DFT results

At the GW (G₀W₀@r2SCAN) level, monoclinic ordered In$_{0.5}$Al$_{0.5}$BN$_2$ (#6) (fixed GaAlB$_2$N$_4$ cell) shows a calculated lowest direct band-gap energy E$_{dir}$ of 4.163 eV.